Calculated properties

* a Ga vacancy near the interface of Al2SiO5 on GaN(0001), 6.1 Å into the GaN from interface 1, the Ga face, (0001), of GaN against Al2SiO5, at a site bonded to 4 N: HISS (remark: one site in one model; the same calculation in HSE06 missed its lab check) Hubbard U of the defect level, U_eff, with q = -1 as the middle charge state 0.62 eV, Hubbard U of the defect level, U_eff, with q = -2 as the middle charge state 0.45 eV
* monoclinic HfO₂ in P2₁/c, Si–Nb defect pair (Si_Hf–Nb_Hf), net magnetization 1 μB (q = 0), 2 μB (q = -1), metastable geometry for q = 0: DD-r²SCAN (remark: such values missed their lab check) full width at half maximum of the emission band at 0 K for electron capture at charge 0 0.55 eV
* reaction of the OH⁻ anion with WO₂(OH)–OWO₂OH (model compound for WO₃) that cleaves the W–O linkage in water, reactants plus 6 explicit H2O, etchant conc. 1 M, hydrolysis route: LC-ωPBE-D3(BJ)/SMD//B3LYP-D4 (remark: this method missed its lab check; includes the metal's uptake of water; the metal may hold too few waters; forms with a further bridge, which can be much lower, were left out) Gibbs free energy of the reactant complex relative to the separated reactants at 25 °C -129.4 kJ/mol, Gibbs free energy change from the separated reactants to the product complex at 25 °C -104.0 kJ/mol
* low-density a-InGaZnO₄ (ρ = 5.24 g/cm³), O atom (bonded to 3 Ga; 3.04 Å from the defect) at an O vacancy with one H 3.9 Å away (charge -1; as H on metal; the missing O was bonded to 2 In and 1 Ga; the metals nearest to the vacant site are In at 1.6 Å, In at 2.0 Å, In at 2.9 Å, In at 3.5 Å and Ga at 3.5 Å): LAK on r²SCAN geometries (remark: such values missed their lab check; a learned potential made the glass; metals trap two of the electrons, and in HSE06 such forms are almost never as stable as charge +1) electric quadrupole coupling constant C_Q of the O-17 nucleus 5.31 MHz
* monoclinic Ga₂O₃, S dopant on an O site (S_O), charge +2, at a 3-fold site of O, C1 symmetry, atom: the defect's S, with 1 O and 3 Ga as neighbours: HSE06 at r²SCAN's lattice ωE (stiffest axis, all other atoms clamped) 480 cm-1
* clean p(2×2)-reconstructed Si(100) surface with asymmetric dimers, band of the bend of CH bonded to two C and Hf (the 2nd highest in wavenumber of 6 such; one mode per cell) at the reacting site after the step HfCp(NMe2)3 → Hf(C5H5)(NMe2)2* + NMe2*, supercell cross-section 1.2 nm²: DFT-PBEsol (remark: not checked against measurements; the product may have lower forms; rough, from few k-points) in-plane IR intensity per cell (x + y) 1.8 km/mol
* amorphous SiO₂ with a surface OH density of 4.1 nm⁻², surface O atom (bonded to H and Si, and to Al of the adsorbate; donating an H bond to O; 0.9 Å below the adsorbate-free surface's top heavy atom) beside the adsorbed product of the step O-H* + AlMe2(OiPr) → O-AlMe(OiPr)* + CH4, adsorbed at a surface density of 0.69 × 10¹⁴ per cm²: HSE06 ΔSCF on r²SCAN+rVV10 geometries (remark: its lab check passed, but had no case like this; one small patch, and a learned potential made the glass; the surface is metastable, as it has a lower form; the product may have lower forms) O 1s core-level binding energy (CLBE, from the surface's pre-adsorption vacuum level, aligned to one measured peak) 539.74 eV, O 1s core-level shift with respect to the substrate line 1.57 eV
* Pd₂Al₃ in P3̄m1, freestanding (0001) thin film (t = 1.03 nm), atomic layers: 10, termination: Al on Pd (both faces), unrelaxed first interlayer spacing: 1.02 Å, temperature: 300 K, current direction: [112̄0]: RPBE on rescaled r²SCAN geometries (remark: not checked against measurements) ballistic conductance divided by width (Gb/W) 6.94 G₀/nm, Sharvin conductance per unit area 0.514 ×10¹⁵ S/m², Sharvin conductance per unit area relative to the bulk value 0.942, bulk-normalized conductivity (CRTA, same τ as bulk) 0.990